Calculated properties

Compound  Space group  Functional  Bulk modulus [GPa]
Al1 Au1 Ga1  F4̄3m  r2SCAN  110
Hf3Ti4Nb9Ge8C12  R3m  r2SCAN  194
GaS2  P-1  r2SCAN+rVV10  26
F32 Mg10 Ru1 Zn5  Pmmm  r2SCAN  110